Calculated properties

The reaction O-H* + (O)2Zr(NEtMe)2* → (O)3Zr(NEtMe)* + HNEtMe (later ligand exchange; following O-H* + Zr(NEtMe)4 → O-Zr(NEtMe)3* + HNEtMe and then O-H* + O-Zr(NEtMe)3* → (O)2Zr(NEtMe)2* + HNEtMe; the grafted Zr is bonded to four O of the surface) on hydroxylated monoclinic ZrO2 (-111) with a bridging OH density of 4.5 nm⁻² (cell area 1.33 nm²) was studied in RPBE//r2SCAN+rVV10 (remark: r2SCAN+rVV10 missed its lab check on barriers; may be largely strain; the path ends above the lowest product, and the step's own rise may be far lower), where its overall activation energy (maximum energy increase from any state to any later state, including desorption) equals 0.88 eV. Within r2SCAN+rVV10, the etch step *OH + *OH → *O + H2O(g) (H2O forming from OH and a neighbouring OH; once the site has reacted with 2 HBr) on clean wurtzite ZnO(10-10) surface (cell area 1.34 nm²) (remark: not checked against measurements; a higher saddle may lie on the way; includes a rearrangement after desorption; the initial surface may have a lower form) is found to have an overall activation energy (maximum energy rise from any state to any later state, desorption included) of 2.23 eV. The reaction O-H* + Sn(tBu)(NMe2)3 → O-Sn(tBu)(NMe2)2* + HNMe2 (first ligand exchange) on hydroxylated In2O3 (bixbyite) (111), 3.4 bridging OH/nm^2 (1.78 nm² supercell) was studied in HSE06-D3(BJ)//r2SCAN+rVV10 (remark: r2SCAN+rVV10 missed its lab check on barriers; the path ends above the lowest product, and the step's own rise may be far lower), where its overall activation energy, largest rise from any state to a later one, with desorption included equals 0.69 eV.